Simulation summary

PET-OMat-S (machine-learned potential) predicts that CdHg3S4 (space group P-43m) has a ΔE_mix vs. F-43m CdS and F-43m HgS of 2.272 meV atom⁻¹.